α-GaN, Zn–F complex (Zn<sub>Ga</sub>–F<sub>i</sub>), charge -1, spin 1/2, about Cs symmetry, nucleus: Ga with 4 N at 1.95 to 1.96 Å, 2.68 Å from the atom with the most spin / DD-PBE0 on HSE06 geometries / nuclear quadrupole coupling constant (NQCC) of gallium-69: 5.18 MHz / integrated spin magnetization in the atom's Voronoi volume: -0.001 electrons
β-Ga<sub>2</sub>O<sub>3</sub> (No. 12), Li–Zr complex (Li<sub>Ga</sub>–Zr<sub>Ga</sub>), charge +1, spin 1, on the Ga site with 4 O at a mean 1.84 Å and the Ga site with 6 O at a mean 2.00 Å, about C1 symmetry, nucleus: Ga with 6 O at 1.92 to 2.09 Å, 2.02 Å from the atom with the most spin / HSE06 hybrid DFT / nuclear quadrupole coupling constant (NQCC) of gallium-69: 13.0 MHz / EFG asymmetry parameter η: 0.44 / integrated spin magnetization in the atom's Voronoi volume: -0.007 electrons / s-orbital spin population in the atom's PAW sphere: -0.004 electrons / N<sub>p</sub>↑ − N<sub>p</sub>↓ in the atom's PAW sphere: -0.007 electrons
InGaZnO4 (P2/m), N on O's site next to W on In's site, Ga and Zn ordered in rows, charge +1, spin 1/2, on the In site with 6 O at a mean 2.19 Å and the O site with 1 Ga and 3 In at a mean 2.15 Å, about Cs symmetry, nucleus: Ga with 4 O at 1.88 to 2.08 Å and 1 N at 2.04 Å, 3.48 Å from the atom with the most spin / HSE06 hybrid DFT (remark: sensitive to the k-mesh) / nuclear quadrupole coupling constant (NQCC) of gallium-69: 9.78 MHz / EFG asymmetry parameter η: 0.15 / integrated spin magnetization in the atom's Voronoi volume: -0.001 electrons / N<sub>p</sub>↑ − N<sub>p</sub>↓ in the atom's PAW sphere: -0.001 electrons / d contribution to the site's PAW-sphere spin magnetisation: -0.001 electrons